At the r2SCAN with HSE06 band edges level, an arsenic-site vacancy in As$_3$Ga$_4$P (space group P-43m) shows a zero phonon line (hole capture at charge 0) of 0.90 eV, a relaxation energy (hole capture at charge 0) of 0.74 eV, a mean phonon energy (hole capture at charge 0) of 12 meV, a lower bound on the Huang Rhys factor (hole capture at charge 0) of 61.4 and a classical barrier to nonradiative capture (hole capture at charge 0) of 0.01 eV.

At the r2SCAN with HSE06 band edges level, phosphorus at the sulfur position in S$_2$Sr (space group I4/mcm) (remark: further charges may be stable) shows an emission width at 300 K (electron capture at charge 0) of 0.42 eV.

According to r2SCAN+rVV10 with HSE06 band edges, a tellurium-site vacancy in alpha-GaTe (site 4i at 0.34 0 0.32) has a transition level above valence band (0/-1) of 0.77 eV, a transition level below conduction band (0/-1) of 0.91 eV, a transition level above valence band (-1/-2) of 1.03 eV and a transition level below conduction band (-1/-2) of 0.65 eV.

At the r2SCAN+rVV10 with HSE06 band edges level, an arsenic-site vacancy in As$_2$SSe$_2$ (space group C2/m) (site 4i at 0.11 0 0.42) (remark: further charges may be stable) shows a zero phonon line (hole capture at charge 0) of 0.79 eV, a relaxation energy (hole capture at charge 0) of 0.66 eV, a mean phonon energy (hole capture at charge 0) of 9 meV, a lower bound on the Huang Rhys factor (hole capture at charge 0) of 77.4 and a classical barrier to nonradiative capture (hole capture at charge 0) of 0.01 eV.